DFT results

According to HSE06 hybrid DFT, BeCu₂GeS₄ (space group I-4) ((001)-plane biaxial strain: -0.5%) has a calculated band gap of 2.43 eV.
According to BLYP, Hg4Zn4Se7Te (space group P3m1) has a calculated band gap of 0.00 eV.
At the HSE06 hybrid DFT level, Pt₁₀TaTi (space group Pmmm) shows a calculated band gap of 0.00 eV.
According to HSE06 hybrid DFT, GeO₈Ti₂Zr (space group P422) has a calculated band gap of 1.87 eV.
According to r2SCAN meta-GGA, AsIn₃Sb₂ (space group Cm) (uniaxial ε_[010] = +1.6%, ε⊥ = 0) has a calculated band gap of 0.00 eV.
At the r²SCAN0 level, LiO₃Ru (space group P2₁/c) (remark: doubtful: the k-points may have missed a band edge, or a crossing of bands) shows a calculated band gap of 3.32 eV.
At the GGA-PBEsol level, Ba₂FeO₆Ru (space group I4/mmm) shows a calculated band gap of 0.00 eV.
According to HSE06 hybrid DFT, antifluorite Mg2Ge (space group Fm-3m) has a calculated band gap of 0.52 eV. When Mg2Ge (Fm-3m) is measured, the band gap is 0.54 eV (antifluorite, 298 K, indirect).
At the r²SCAN+rVV10 level, La3NbO7 (space group Cmcm) (+2.4% uniaxial strain along [010]) shows a calculated band gap of 3.48 eV. In experiments on unstrained La3NbO7 (phase not stated), the band gap is 3.9 eV (powder).
At the B3PW91 level, cesium diuranate (space group C2/m) shows a calculated band gap of 3.74 eV.
At the r²SCAN-L level, Ta5W3 (space group Im-3m) shows a calculated band gap of 0.00 eV.
According to r2SCAN meta-GGA, tungstic oxide (space group P-42₁m) has a calculated band gap of 1.54 eV. Experimentally, WO3 (monoclinic) has a band gap of 2.6 eV (approximate value).
According to AM05, MoO₈Ta₂ (space group Cmm2) (+6.75% [010]/[001] shear strain) (remark: doubtful: the cells may differ in a second way, such as a distortion that only some of them made, so their differences needn't come from the stated change) has a calculated band gap of 1.26 eV.
According to HSE06 hybrid DFT, Ge₂In₂S₅ (space group P-3m1) has a calculated band gap of 0.91 eV.
At the CAM-B3LYP level, Cs2Ag2NiPdSe4 (space group Pmm2) shows a calculated band gap of 2.86 eV.
According to GGA-PBEsol, Pd₁₁Zr₉ (space group I4/m) (under 4 GPa pressure) has a calculated band gap of 0.00 eV.
According to vdW-DF2, BiO₃Ti (space group R-3c) has a calculated band gap of 0.00 eV.
According to r2SCAN meta-GGA, BaS₃Sn (space group Pm-3m) (under 12 GPa pressure) has a calculated band gap of 0.00 eV.
According to M06-SX, CeCs₂I₆ (space group P-3m1) has a calculated band gap of 2.19 eV.
According to HSE06 hybrid DFT, A15 AuNb₃ has a calculated band gap of 0.00 eV. In the lab, it shows a band gap of 0 eV (A15, a metal, no gap).
At the AM05 level, Hf₄N₃ (space group C2/m) (biaxially strained by -3% in the (001) plane, cell otherwise fixed) shows a calculated band gap of 0.00 eV.
According to r2SCAN meta-GGA, NbW2Co4 (space group I4mm) (on the lattice of NbW2Mo4) has a calculated band gap of 0.00 eV.
At the GGA-PBEsol level, scheelite lutetium niobate ((001)-plane biaxial strain: +1.6%) shows a calculated band gap of 3.71 eV.
According to r2SCAN meta-GGA, GeKRhS₄ (space group Imma) (with the lattice vectors of AgRhGeS₄) has a calculated band gap of 1.44 eV.
At the HSE06 hybrid DFT level, A15 AuTa₃ (space group Pm-3n) ((111)-plane biaxial strain: -3%) shows a calculated band gap of 0.00 eV. As measured, unstrained AuTa3 (A15, Pm-3n) has a band gap of 0 eV (a metal, no gap).
At the GGA-PBEsol level, PbZn4Se5 (space group I4/mmm) shows a calculated band gap of 0.00 eV.
At the HSE06 hybrid DFT level, BeCN₂ (space group I-42d) ((001)-plane biaxial strain: +1.5%) shows a calculated band gap of 5.97 eV.
At the r2SCAN meta-GGA level, CP₄Si₂ (space group Aea2) (+5.4% [010]/[100] shear strain) shows a calculated band gap of 0.23 eV.
According to SCAN, Ag₃P₁₁ (space group Cm) (biaxially strained by -4.5% in the (001) plane, cell otherwise fixed) has a calculated band gap of 0.83 eV.
At the r2SCAN meta-GGA level, AlCo₃Ga₂ (space group I4/mmm) shows a calculated band gap of 0.00 eV.
At the HSE06 hybrid DFT level, BrI₅Tl₂V (space group I4mm) (with the lattice vectors of Cs₂VI₅Br) shows a calculated band gap of 1.06 eV.
According to GGA-PBEsol, GaVZn (space group P6₃/mmc) has a calculated band gap of 0.00 eV.